DFT results

Crystal, Space group, System, Functional, Remark, Surface energy [J/m²]
Ta4WC5, I4/mmm, "(110) surface, 8.8 Å film", DFT (PBEsol), -, 1.74
Pd3Cu(0001) slab, "P6_3/mmc, hexagonal", thickness t = 8.9 Å, DFT (r2SCAN), -, 1.47
Ag2GeS3, Imm2, "(100) surface, 7.6 Å film", BEEF-vdW, doubtful: it includes the strain energy of another functional's geometry, 0.22
PbTe3, P4/nmm, "(100) surface, 8.9 Å film", PET-OMAD-S (machine-learned potential), -, 0.29
Ti5GaSb2(101) slab, "I4/mcm, tetragonal", thickness t = 11.5 Å, DFT (PBEsol), -, 1.79
CaCu2GeSe4(100) slab, "I-42m, tetragonal", thickness t = 9.1 Å, hybrid DFT (HSE06), -, 0.60
Ca3Pd2(101) slab, "P4/mbm, tetragonal", thickness t = 14.5 Å, DFT (r2SCAN), -, 0.89
W2Mo(101) slab, "I4/mmm, tetragonal", thickness t = 11.9 Å, EAM (force field), -, 2.93
La5YIn6(001) slab, "Immm, orthorhombic", thickness t = 8.2 Å, MS-PBEl, doubtful: it includes the strain energy of another functional's geometry, 0.80
ordered Sn0.2Ge0.8Te(010) slab, "Cm, monoclinic", thickness t = 6.3 Å, DFT (PBEsol), -, 0.45
TlO4Br, Pnma, "(001) surface, 11.4 Å film", MS0, doubtful: it includes the strain energy of another functional's geometry, 0.10
SrAg5Se4, Immm, "(100) surface, 8.4 Å film", DFT (LDA), doubtful: it includes the strain energy of another functional's geometry, 0.56